First-principles data

DFT (PBEsol) predicts that 6H-SiC (space group P63mc) (started as P63mc) has a structural energy difference relative to the R3m form of -0.37 meV/atom.